Computed values

crystal, space group, system, theory, result
trigonal Y2Pt3PdGa2, P3m1, -, PET-OMAD-S (machine-learned potential), shear modulus (Hill average) 44.07 GPa; Young's modulus (Hill average) 118.5 GPa; elastic constant C11 195.5 GPa; elastic constant C12 118.0 GPa; elastic constant C13 83.30 GPa; elastic constant C33 189.9 GPa
monoclinic AsOF, P21, biaxially strained by +0.5% in the (010) plane, rev-vdW-DF2, "hole mass (harmonic mean over directions) 1.899 m_e; energy relative to the unstrained cell -0.107 meV/atom; mean in-plane stress, positive in tension 0.147 GPa"
hexagonal lutetium, P63/mmc, +0.75% axial strain in the [11-20] direction, PBEsol, "density of states within about 0.2 eV of the Fermi level 1.636 states/eV per atom; mean Fermi velocity 3.054 10⁵ m/s; energy relative to the unstrained cell 0.400 meV/atom; uniaxial stress, positive in tension 0.646 GPa"
hexagonal Nb4GaC2Sb, P-6m2, at 3 GPa, WC, density of states within about 0.2 eV of the Fermi level 0.378 states/eV per atom